{"formula": "Pb3SnSe2Te2", "sg": "Imm2, #44", "xc": "r2SCAN", "formation energy [eV per atom]": -0.51}
{"formula": "Zr5TiNbBi", "sg": "Amm2", "xc": "r2SCAN", "formation energy [eV per atom]": -0.06}
{"formula": "Mn2BaPAs", "sg": "I4mm, #107", "xc": "MACE-MPA-0 (machine-learned potential)", "formation energy [eV per atom]": -0.70}
{"formula": "CdK2CsF5", "sg": "Immm, #71", "xc": "LDA", "remark": "doubtful: it includes the strain energy of another functional's geometry", "formation energy [eV per atom]": -2.72}
{"formula": "TiHf2N2O3", "sg": "Amm2, #38", "xc": "MACE-MPA-0+D3(BJ) (machine-learned potential)", "formation energy [eV per atom]": -2.77}
{"formula": "Sr2AlGeP", "sg": "P21/m", "xc": "LDA", "remark": "doubtful: it includes the strain energy of another functional's geometry", "formation energy [eV per atom]": -0.81}
{"formula": "Al3In2P5", "sg": "C2, #5", "xc": "r2SCAN", "formation energy [eV per atom]": -0.60}
{"formula": "Pb2PdNd", "sg": "Cmcm, #63", "xc": "PET-OMat-S (machine-learned potential)", "formation energy [eV per atom]": -0.42}